First-principles data

At the r²SCAN level, Ni diffusing interstitially in NNb [P-6m2, No. 187] shows a Bader charge of Ni (in the lowest state) of -0.24 e, a magnetic moment of Ni (in the lowest state) of 0.25 μB, a relaxation volume (in the lowest state) of 13.5 Å³, a shortest Ni-N distance (in the lowest state) of 1.85 Å and a shortest Ni-Nb distance (in the lowest state) of 2.35 Å.

At the r2SCAN on HSE06 geometries level, Si-site Hf neighboring O-site S in alpha-quartz O2Si (charge +1, spin 1/2, about C1 symmetry, nucleus: O with 2 Si at 1.60 to 1.62 Å, 3.05 Å from the atom with the most spin, the higher in isotropic coupling's size of 2 such) (remark: in a test radical the isotropic part was over 25% off the all-electron value) shows an isotropic ¹⁷O hyperfine coupling a of -2.94 MHz and an axial ¹⁷O hyperfine coupling b (A∥ = a + 2b) of -2.76 MHz.

At the HSE06 on r2SCAN geometries level, an O atom (bonded to 1 Ga and 2 Zn; 3.52 Å from the defect) at interstitial H (charge +1; as a hydroxyl; nearest metals Ga at 2.4 Å, Zn at 2.7 Å, Ga at 2.8 Å, Zn at 2.8 Å and Ga at 3.4 Å) in amorphous Ga-Zn oxide (Ga:Zn = 1:1) (remark: such values missed their lab check; a learned potential made the glass; the sign means little, as η is near 1) shows a quadrupole coupling C_Q of ¹⁷O of 3.94 MHz.

At the r2SCAN+rVV10//rev-vdW-DF2 level, the reaction CHCHCHC* + O* → CCHCHC* + OH* on Pt(111) (remark: the same calculation in rev-vdW-DF2 missed its lab check) shows an activation barrier from the separately adsorbed reactants of 1.42 eV.

At the G0W0@ωB97X-D3(BJ)//ωB97X-D3(BJ) level, gaseous SBr (name: sulfur monobromide) (remark: not checked against measurements) shows a binding energy of occupied level 1 (counted from the highest, with levels of like energy grouped) of 9.4 eV, a binding energy of occupied level 2 (counted from the highest, with levels of like energy grouped) of 9.8 eV, a binding energy of occupied level 3 (counted from the highest, with levels of like energy grouped) of 10.5 eV, a binding energy of occupied level 4 (counted from the highest, with levels of like energy grouped) of 12.1 eV, a binding energy of occupied level 5 (counted from the highest, with levels of like energy grouped) of 12.7 eV and a binding energy of occupied level 6 (counted from the highest, with levels of like energy grouped) of 13.4 eV.

At the r2SCAN on HSE06 geometries level, Al-site Sc in alpha-Al2O3 (charge -1, spin 1/2, about C1 symmetry, nucleus: O with 4 Al at 1.85 to 1.97 Å, 3.32 Å from the atom with the most spin, mean of 2 alike) (remark: in a test radical the isotropic part was over 25% off the all-electron value) shows an isotropic ¹⁷O hyperfine coupling a of -27.4 MHz and an axial ¹⁷O hyperfine coupling b (A∥ = a + 2b) of -1.33 MHz.

According to r²SCAN, an added Ti atom in a-Si2N2O (charge state q = +1, arithmetic mean over cells) (remark: a learned potential made the glass) has a Bader charge of Ti (at the transition state of migration) of 1.59 e, a net spin moment (at the transition state of migration) of 1 μB, a distance from Ti to its nearest atom (at the transition state of migration) of 2.04 Å and a strain energy of the glass (at the transition state of migration) of 5.04 eV.

At the PBEsol ΔSCF on r2SCAN geometries level, a Ti atom (bonded to 6 N at 1.77 to 2.42 Å; bonded to the added N; 0.3 Å outside the electrode's outer plane) at N on O's site (2.0 Å into the amorphous Ta2O5 from the electrode's outer plane) in a stack of TiN(001)/a-Ta2O5/TiN(001) MIM structure with 5.2 added oxygen atoms per nm² (remark: atoms' shifts narrowly missed their lab check; one small model of the interface) shows a core-level Ti 2p binding-energy shift (relative to the same atom without the defect) of -0.55 eV, an initial-state part of the Ti 2p shift (relative to the same atom without the defect) of -0.95 eV and a final-state (screening) part of the Ti 2p shift (relative to the same atom without the defect) of 0.40 eV.

According to r²SCAN, an unsupported Ø 0.42 nm nanowire with [110] axial orientation, made of NTa [Fm-3m, No. 225] (4 atoms per unit cell, composition Ta2N2, T = 300 K, transport along the wire axis) (remark: not checked against measurements; magnetic here, unlike the bulk, perhaps spuriously; another spin state competes; another spin state is nearly tied, and may conduct very differently) has a ballistic conductance (Fermi level shifted by -0.2 eV) of 2.04 G₀, a ballistic conductance (Fermi level shifted by -0.1 eV) of 1.87 G₀, a ballistic conductance (Fermi level shifted by +0.1 eV) of 1.98 G₀ and a ballistic conductance (Fermi level shifted by +0.2 eV) of 1.53 G₀.

According to r2SCAN-D4//ωB97X-D3(BJ), the gas-phase dissociative ionization e⁻ + FeCp(SiH3)(CO) → Fe(SiH3)(CO)⁺ (rearranged) + Cp + 2 e⁻ (remark: not checked against measurements; a ground state's spin is unsure) has a thermochemical threshold energy at 0 K of 11.15 eV.

According to rev-vdW-DF2, the reaction SiH3Cl* → SiH3* + Cl* on Si-terminated tetragonal MoSi2(112) precovered with 3.6 (Cp) per nm² (in-plane cell area 1.65 nm²) (remark: not checked against measurements; the layer rearranges into a higher form than its reference, and a lower one may exist; the search may have missed a lower arrangement of the layer) has a reaction energy (each species adsorbed separately) of -0.33 eV.

According to rev-vdW-DF2, Mo(111) with C at the transition state for inward diffusion (C coverage 1.9 atoms/nm², between the most stable surface site and the most stable subsurface site up to 2.15 Å deep) has a largest displacement of a host atom of 0.55 Å and a strain energy of the host lattice of 1.95 eV.